Calculated properties

| Compound | Space group | Functional | Calculated energy gap [eV] |
|---|---|---|---|
| BaGe₂S₅ | C2, monoclinic | r2SCANh | 3.61 |
| PdCl3 | R-3c | HSE06 hybrid DFT | 0.57 |